Computed values

- rutile TiO<sub>2</sub>, Cu at the Ti position, with the pure elements as reservoirs: r2SCAN with HSE06 band edges (remark: not checked against measurements) ΔH<sub>f</sub> (E<sub>F</sub> = E<sub>VBM</sub> + E<sub>g</sub>/2) 8.36 eV, lowest-formation-energy charge state at midgap -2 e
- monoclinic ZrO<sub>2</sub>, interstitial P atom, with the pure elements as reservoirs: r2SCAN with HSE06 band edges (remark: a lower state may be missing; not checked against measurements) ΔH<sub>f</sub> (E<sub>F</sub> = E<sub>VBM</sub> + E<sub>g</sub>/2) 2.44 eV, lowest-formation-energy charge state at midgap 3 e
- beta-MoSi<sub>2</sub> (P6<sub>2</sub>22), Br at the Si position, with the pure elements as reservoirs: r2SCAN with HSE06 band edges (remark: an unsure finite-size correction; a lower state may be missing; not checked against measurements) ΔH<sub>f</sub> (E<sub>F</sub> = E<sub>VBM</sub> + E<sub>g</sub>/2) 5.93 eV, lowest-formation-energy charge state at midgap 1 e
- InAs, interstitial N atom, with the pure elements as reservoirs: rev-vdW-DF2 with HSE06 band edges (remark: a lower state may be missing; not checked against measurements) ΔH<sub>f</sub> (E<sub>F</sub> = E<sub>VBM</sub> + E<sub>g</sub>/2) 2.87 eV, lowest-formation-energy charge state at midgap 1 e
- cubic CaF<sub>2</sub>, Mg at the Ca position, with the pure elements as reservoirs: hybrid DFT (HSE06) (remark: not checked against measurements) ΔH<sub>f</sub> (E<sub>F</sub> = E<sub>VBM</sub> + E<sub>g</sub>/2) 2.03 eV, lowest-formation-energy charge state at midgap 0.00 e, defect formation energy of the 0 charge state for E<sub>F</sub> at the valence band edge 2.03 eV, defect formation energy of the -2 charge state for E<sub>F</sub> at the valence band edge 20.51 eV
- ordered GeSe<sub>0.75</sub>S<sub>0.25</sub> (P-1), Cl at the S position, an ordered alloy, with the pure elements as reservoirs: hybrid DFT (HSE06) (remark: not checked against measurements) ΔH<sub>f</sub> (E<sub>F</sub> = E<sub>VBM</sub> + E<sub>g</sub>/2) 0.15 eV, lowest-formation-energy charge state at midgap 1 e, defect formation energy of the +1 charge state for E<sub>F</sub> at the valence band edge -0.59 eV
- wurtzite BeO (P6<sub>3</sub>mc), vanadium at the Be position, with the pure elements as reservoirs: r2SCAN with HSE06 band edges (remark: not checked against measurements) ΔH<sub>f</sub> (E<sub>F</sub> = E<sub>VBM</sub> + E<sub>g</sub>/2) 4.14 eV, lowest-formation-energy charge state at midgap 1 e
- cubic Y<sub>2</sub>O<sub>3</sub>, Ti at the Y position, on the 8a site with 6 O neighbours at a mean 2.28 Å, with the pure elements as reservoirs: hybrid DFT (HSE06) (remark: a hybrid suits this metal reservoir poorly; not checked against measurements) ΔH<sub>f</sub> (E<sub>F</sub> = E<sub>VBM</sub> + E<sub>g</sub>/2) 1.29 eV, lowest-formation-energy charge state at midgap 1 e, defect formation energy of the +1 charge state for E<sub>F</sub> at the valence band edge -1.53 eV, defect formation energy of the 0 charge state for E<sub>F</sub> at the valence band edge 2.12 eV, defect formation energy of the -1 charge state for E<sub>F</sub> at the valence band edge 7.36 eV
- fluorite CeO<sub>2</sub>, Zn at the Ce position, with the pure elements as reservoirs: hybrid DFT (HSE06) (remark: a hybrid suits this metal reservoir poorly; not checked against measurements) ΔH<sub>f</sub> (E<sub>F</sub> = E<sub>VBM</sub> + E<sub>g</sub>/2) 10.69 eV, lowest-formation-energy charge state at midgap -2 e, defect formation energy of the +4 charge state for E<sub>F</sub> at the valence band edge 5.70 eV, defect formation energy of the +3 charge state for E<sub>F</sub> at the valence band edge 6.73 eV, defect formation energy of the +2 charge state for E<sub>F</sub> at the valence band edge 7.97 eV, defect formation energy of the +1 charge state for E<sub>F</sub> at the valence band edge 9.28 eV
- 2H-WS<sub>2</sub> (P6<sub>3</sub>/mmc), Pd at the W position, with the pure elements as reservoirs: hybrid DFT (HSE06) (remark: a hybrid suits this metal reservoir poorly; not checked against measurements) ΔH<sub>f</sub> (E<sub>F</sub> = E<sub>VBM</sub> + E<sub>g</sub>/2) 4.92 eV, lowest-formation-energy charge state at midgap -1 e, defect formation energy of the 0 charge state for E<sub>F</sub> at the valence band edge 5.06 eV, defect formation energy of the -1 charge state for E<sub>F</sub> at the valence band edge 5.71 eV, defect formation energy of the -2 charge state for E<sub>F</sub> at the valence band edge 7.14 eV
- 3C-SiC (F-43m), interstitial Mn, with the pure elements as reservoirs: rev-vdW-DF2 with HSE06 band edges (remark: a lower state may be missing; not checked against measurements) ΔH<sub>f</sub> (E<sub>F</sub> = E<sub>VBM</sub> + E<sub>g</sub>/2) 4.37 eV, lowest-formation-energy charge state at midgap 1 e
- Si2ON2 (Cmc21), interstitial Mg, with the pure elements as reservoirs: hybrid DFT (HSE06) (remark: a lower state may be missing; not checked against measurements) ΔH<sub>f</sub> (E<sub>F</sub> = E<sub>VBM</sub> + E<sub>g</sub>/2) 1.42 eV, lowest-formation-energy charge state at midgap 2 e, defect formation energy of the +2 charge state for E<sub>F</sub> at the valence band edge -5.17 eV, defect formation energy of the 0 charge state for E<sub>F</sub> at the valence band edge 3.44 eV
- GeSi3 (P-4m2), interstitial H, an ordered alloy, with the pure elements as reservoirs: rev-vdW-DF2 with HSE06 band edges (remark: a lower state may be missing; not checked against measurements) ΔH<sub>f</sub> (E<sub>F</sub> = E<sub>VBM</sub> + E<sub>g</sub>/2) 1.38 eV, lowest-formation-energy charge state at midgap -1 e
- alpha-As<sub>2</sub>Se<sub>3</sub>, In at the As position, on the 4e site with 3 Se neighbours at a mean 2.42 Å, with the pure elements as reservoirs: hybrid DFT (HSE06) (remark: not checked against measurements) ΔH<sub>f</sub> (E<sub>F</sub> = E<sub>VBM</sub> + E<sub>g</sub>/2) -0.51 eV, lowest-formation-energy charge state at midgap 0.00 e, defect formation energy of the 0 charge state for E<sub>F</sub> at the valence band edge -0.51 eV
- corundum (Al<sub>2</sub>O<sub>3</sub>), vanadium at the Al position, with the pure elements as reservoirs: hybrid DFT (HSE06) (remark: a hybrid suits this metal reservoir poorly; not checked against measurements) ΔH<sub>f</sub> (E<sub>F</sub> = E<sub>VBM</sub> + E<sub>g</sub>/2) 1.26 eV, lowest-formation-energy charge state at midgap 0.00 e, defect formation energy of the +2 charge state for E<sub>F</sub> at the valence band edge -2.77 eV, defect formation energy of the +1 charge state for E<sub>F</sub> at the valence band edge -1.41 eV, defect formation energy of the 0 charge state for E<sub>F</sub> at the valence band edge 1.26 eV, defect formation energy of the -1 charge state for E<sub>F</sub> at the valence band edge 6.35 eV
- cubic AlP, interstitial W atom, with the pure elements as reservoirs: hybrid DFT (HSE06) (remark: a lower state may be missing; a hybrid suits this metal reservoir poorly; not checked against measurements) ΔH<sub>f</sub> (E<sub>F</sub> = E<sub>VBM</sub> + E<sub>g</sub>/2) 3.85 eV, lowest-formation-energy charge state at midgap 1 e, defect formation energy of the +3 charge state for E<sub>F</sub> at the valence band edge 1.85 eV, defect formation energy of the +2 charge state for E<sub>F</sub> at the valence band edge 1.99 eV, defect formation energy of the +1 charge state for E<sub>F</sub> at the valence band edge 2.71 eV, defect formation energy of the 0 charge state for E<sub>F</sub> at the valence band edge 4.05 eV
- YAl<sub>3</sub>N<sub>4</sub> (Cm), C at the Al position, an ordered alloy, on the 2a site with 4 N neighbours at a mean 1.96 Å, with the pure elements as reservoirs: rev-vdW-DF2 with HSE06 band edges (remark: not checked against measurements) ΔH<sub>f</sub> (E<sub>F</sub> = E<sub>VBM</sub> + E<sub>g</sub>/2) 4.65 eV, lowest-formation-energy charge state at midgap 1 e
- zinc-blende BP, interstitial Cr atom, with the pure elements as reservoirs: rev-vdW-DF2 with HSE06 band edges (remark: a lower state may be missing; not checked against measurements) ΔH<sub>f</sub> (E<sub>F</sub> = E<sub>VBM</sub> + E<sub>g</sub>/2) 3.72 eV, lowest-formation-energy charge state at midgap 0.00 e
- bixbyite In2O3 (Ia-3), interstitial As, with the pure elements as reservoirs: rev-vdW-DF2 with HSE06 band edges (remark: a lower state may be missing; an unsure finite-size correction; not checked against measurements) ΔH<sub>f</sub> (E<sub>F</sub> = E<sub>VBM</sub> + E<sub>g</sub>/2) 0.55 eV, lowest-formation-energy charge state at midgap 3 e
- AlAs, interstitial Cl atom, with the pure elements as reservoirs: rev-vdW-DF2 with HSE06 band edges (remark: a lower state may be missing; not checked against measurements) ΔH<sub>f</sub> (E<sub>F</sub> = E<sub>VBM</sub> + E<sub>g</sub>/2) 1.10 eV, lowest-formation-energy charge state at midgap 1 e
- h-BN (P63/mmc), Sb on B's site, with the pure elements as reservoirs: r2SCAN+rVV10 with HSE06 band edges (remark: not converged with the cell's size; not checked against measurements) ΔH<sub>f</sub> (E<sub>F</sub> = E<sub>VBM</sub> + E<sub>g</sub>/2) 6.57 eV, lowest-formation-energy charge state at midgap 0.00 e
- wurtzite ZnO (P63mc), Rh on Zn's site, with the pure elements as reservoirs: rev-vdW-DF2 with HSE06 band edges (remark: not checked against measurements) ΔH<sub>f</sub> (E<sub>F</sub> = E<sub>VBM</sub> + E<sub>g</sub>/2) 3.90 eV, lowest-formation-energy charge state at midgap 2 e
- ordered Mg<sub>0.5</sub>Zn<sub>0.5</sub>O (Pmc2<sub>1</sub>), Sc at the Mg position, an ordered alloy, with the pure elements as reservoirs: rev-vdW-DF2 with HSE06 band edges (remark: not checked against measurements) ΔH<sub>f</sub> (E<sub>F</sub> = E<sub>VBM</sub> + E<sub>g</sub>/2) -2.64 eV, lowest-formation-energy charge state at midgap 1 e
- AlN, O at the N position, with the pure elements as reservoirs: r2SCAN with HSE06 band edges (remark: not checked against measurements) ΔH<sub>f</sub> (E<sub>F</sub> = E<sub>VBM</sub> + E<sub>g</sub>/2) -2.19 eV, lowest-formation-energy charge state at midgap 1 e
- rhombohedral BaTiO<sub>3</sub>, interstitial Ar atom, with the pure elements as reservoirs: rev-vdW-DF2 with HSE06 band edges (remark: a lower state may be missing; the guest may have taken a host atom's site; not checked against measurements) ΔH<sub>f</sub> (E<sub>F</sub> = E<sub>VBM</sub> + E<sub>g</sub>/2) 6.82 eV, lowest-formation-energy charge state at midgap 2 e
- alpha-Si<sub>3</sub>N<sub>4</sub>, B at the N position, on the 2a site with 3 Si neighbours at a mean 1.73 Å, with the pure elements as reservoirs: r2SCAN with HSE06 band edges (remark: not checked against measurements) ΔH<sub>f</sub> (E<sub>F</sub> = E<sub>VBM</sub> + E<sub>g</sub>/2) 4.10 eV, lowest-formation-energy charge state at midgap 0.00 e
- ZnInGaO4 (R3m), Mn on Ga's site, with the pure elements as reservoirs: r2SCAN with HSE06 band edges (remark: not checked against measurements) ΔH<sub>f</sub> (E<sub>F</sub> = E<sub>VBM</sub> + E<sub>g</sub>/2) -0.12 eV, lowest-formation-energy charge state at midgap 0.00 e
- rhombohedral YOF (R-3m), C on O's site, with the pure elements as reservoirs: r2SCAN with HSE06 band edges (remark: not checked against measurements) ΔH<sub>f</sub> (E<sub>F</sub> = E<sub>VBM</sub> + E<sub>g</sub>/2) 9.58 eV, lowest-formation-energy charge state at midgap 1 e
- ordered Sc<sub>0.125</sub>Al<sub>0.875</sub>N (Cm), C at the N position, an ordered alloy, on the 4b site with 3 Al + 1 Sc neighbours at a mean 1.91 Å, with the pure elements as reservoirs: rev-vdW-DF2 with HSE06 band edges (remark: not checked against measurements) ΔH<sub>f</sub> (E<sub>F</sub> = E<sub>VBM</sub> + E<sub>g</sub>/2) 4.30 eV, lowest-formation-energy charge state at midgap -1 e
- cubic Sc<sub>2</sub>O<sub>3</sub> (Ia-3), In at the Sc position, on the 8a site with 6 O neighbours at a mean 2.12 Å, with the pure elements as reservoirs: r2SCAN with HSE06 band edges (remark: not checked against measurements) ΔH<sub>f</sub> (E<sub>F</sub> = E<sub>VBM</sub> + E<sub>g</sub>/2) 5.26 eV, lowest-formation-energy charge state at midgap 0.00 e
- GaAs, Mg at the Ga position, with the pure elements as reservoirs: rev-vdW-DF2 with HSE06 band edges (remark: not checked against measurements) ΔH<sub>f</sub> (E<sub>F</sub> = E<sub>VBM</sub> + E<sub>g</sub>/2) 0.03 eV, lowest-formation-energy charge state at midgap -1 e
- rutile MgF<sub>2</sub>, interstitial Zn atom, with the pure elements as reservoirs: rev-vdW-DF2 with HSE06 band edges (remark: a lower state may be missing; the guest may have taken a host atom's site; an unsure finite-size correction; not checked against measurements) ΔH<sub>f</sub> (E<sub>F</sub> = E<sub>VBM</sub> + E<sub>g</sub>/2) 2.44 eV, lowest-formation-energy charge state at midgap 2 e